[r2SCAN] ordered Mg0.5Zn0.5S (110) surface [Pmc21], MgZnS2 termination above MgZnS2: filled surface-state level above Ev = 0.16 eV, isotropic surface stress f (tensile positive) = 0.0 N/m
[r2SCAN] LiBa2ReN4 (001) surface [P21/m], Ba termination above LiN: filled surface-state level above Ev = 0.14 eV, isotropic surface stress f (tensile positive) = -0.4 N/m
[r2SCAN] Y4Hf3O12 (01-1) surface [P-1], 2 O termination above O: filled surface-state level above Ev = 0.60 eV, surface LUMO depth below the bulk conduction band minimum = 0.17 eV, isotropic surface stress f (tensile positive) = 2.5 N/m
[r2SCAN+rVV10] C8H10BaN2O7 (111) surface [C2/c], 2 H (out of CH4O2) termination above O, half a layer of H, CH2O2 (out of CH4O2) and H: filled surface-state level above Ev = 1.02 eV, isotropic surface stress f (tensile positive) = -0.2 N/m
[r2SCAN] SnWO4 (201) surface [P213], O termination above O, Sn (out of SnO), O (out of SnO) and SnW: filled surface-state level above Ev = 0.11 eV, surface LUMO depth below the bulk conduction band minimum = 0.27 eV, isotropic surface stress f (tensile positive) = 0.1 N/m
[r2SCAN+U+rVV10] C4H12N2O6V2 [P21/c], (101) surface, ending in half a plane of O2H2 over H (out of VCNH), H (out of COH3), COH2 (out of COH3), VCN (out of VCNH), half a plane of O2H2 and O2H2: filled surface-state level above Ev = 1.20 eV, surface LUMO depth below the bulk conduction band minimum = 2.22 eV, isotropic surface stress f (tensile positive) = 0.1 N/m
[r2SCAN+rVV10] SrYAgSe3 (011) surface [Cmcm], Ag termination above Se: filled surface-state level above Ev = 0.36 eV, isotropic surface stress f (tensile positive) = 0.9 N/m
[r2SCAN+rVV10] RbNaS (100) surface [P4/nmm], half a layer of RbNaS termination above RbNaS: filled surface-state level above Ev = 0.71 eV, surface LUMO depth below the bulk conduction band minimum = 0.58 eV, isotropic surface stress f (tensile positive) = 0.0 N/m
[r2SCAN] Y3Si6N11 [P4bm], (100) surface, ending in N over Si: filled surface-state level above Ev = 0.21 eV, surface LUMO depth below the bulk conduction band minimum = 0.87 eV, isotropic surface stress f (tensile positive) = -0.3 N/m
[r2SCAN] Sr3MgPtO6 (11-20) surface [R-3c], 2 Sr termination above 2 O: filled surface-state level above Ev = 0.10 eV, surface LUMO depth below the bulk conduction band minimum = 0.65 eV, isotropic surface stress f (tensile positive) = 1.4 N/m
[r2SCAN] KPO2NH (11-20) surface [R-3], K termination above O: filled surface-state level above Ev = 0.28 eV, isotropic surface stress f (tensile positive) = 0.1 N/m
[r2SCAN+rVV10] C8H6Br2CdN4 (001) surface [Cmcm], Br termination above CdC8N4H6: filled surface-state level above Ev = 0.25 eV, isotropic surface stress f (tensile positive) = 0.2 N/m
[r2SCAN] double perovskite Sr2YSbO6 (010) surface, O termination above O and SrO: filled surface-state level above Ev = 0.74 eV, surface LUMO depth below the bulk conduction band minimum = 1.22 eV, isotropic surface stress f (tensile positive) = 0.7 N/m
[r2SCAN] Y2P4O13 [C2221], (100) surface, ending in half a plane of O over 2 O (out of PO2), half a plane of Y2P2O4, P (out of PO2), half a plane of O and O: filled surface-state level above Ev = 1.04 eV, surface LUMO depth below the bulk conduction band minimum = 0.11 eV, isotropic surface stress f (tensile positive) = 0.8 N/m
[r2SCAN] GdMoO4Cl (100) surface [C2/m], O termination above Cl and Mo: filled surface-state level above Ev = 0.64 eV, isotropic surface stress f (tensile positive) = 1.0 N/m
[r2SCAN] LiHSeO3 (001) surface [P212121], O termination above Li: filled surface-state level above Ev = 0.16 eV, isotropic surface stress f (tensile positive) = -0.1 N/m